DFT results

When SnGe5Se12 [C2, no. 5] is calculated with GGA-PBEsol, the crystallographic density D_x is 4.480 g/cm³, the mean nearest-neighbor separation is 2.383 Å, the lattice constant a is 12.36 Å, the lattice constant b is 7.154 Å, the unit-cell parameter c is 13.46 Å and the conventional-cell β is 117.0 deg.